First-principles data

| Formula | Space group | System | lab value | Theory | Remark | Result |
|---|---|---|---|---|---|---|
| ordered W0.375Mo0.625 | C2/m | Mo_W⁰ (next to 4 Mo and 4 W), supercell of 32 atoms, under molybdenum-rich conditions | - | PBE | doubtful: it includes the strain energy of another functional's geometry | formation energy 0.00 eV |
| HfZrTiSe6 | P312 | sheet, 1 layer | - | vdW-DF-cx | doubtful: it includes the strain energy of another functional's geometry | formation energy -1.24 eV/atom |
| CuCl | P42/ncm | ultrathin sheet, layer number N = 1 | - | PBE+D3(BJ) | - | cleavage energy 0.25 J/m2 |
| zinc-blende GaAs | F-43m | neutral As vacancy, 32-atom cell | undoped GaAs (cubic, F-43m): band gap 1.42 eV (direct) | PBEsol | - | computed widest gap near the Fermi level 0.384 eV; computed gap between filled and empty levels 0.000 eV |
| Al3Ta3N8 | Pm | neutral N vacancy (site 8 of 8), 42-atom cell | - | PBEsol | doubtful: the moment doesn't fit the electron count, so bands are partly filled on this k-mesh | computed widest gap near the Fermi level 0.415 eV; computed gap between filled and empty levels 0.000 eV |
| HfNiSi2 | Pmn21 | - | - | PBE | - | formation energy -0.57 eV/atom |
| MnK6O4 | P63mc | V_Mn⁰, simulation box of 44 atoms | - | PBEsol | - | mean outward shift of the defect site's first shell of neighbours 0.425 Å; largest shift of a host atom 1.328 Å |
| Al2O3 | R-3 | (11-20) slab, 4.8 Å thick | bulk Al2O3 (α, R-3c): band gap 8.8 eV (300 K) | PBE0@PBE | - | computed band gap 6.02 eV |